DFT results

RPBE on rescaled rev-vdW-DF2 geometries run on Ag substituting for one Mo atom at a depth of 1.1 Å in Si-terminated tetragonal MoSi2(112) (remark: the same calculation in rev-vdW-DF2 missed its lab check on pure metals; metastable, as a structure with a displaced host atom lies lower) finished: substitution energy (Ag taken from solid Ag, Mo returned to solid Mo) = 2.90 eV, segregation energy (from the like site 5.0 Å deep, negative if this site is favored) = -0.83 eV
LDA run on Al0.75Sc0.25N (wurtzite), Zr content 18.8% of cation sites, compensating cation vacancies 6.25% of cation sites, 0 GPa, Al24Sc12Zr9N48 quasirandom supercell, single configuration (remark: the same calculation in r2SCAN+rVV10 missed its lab check) finished: electromechanical coupling kt² = 26.2 %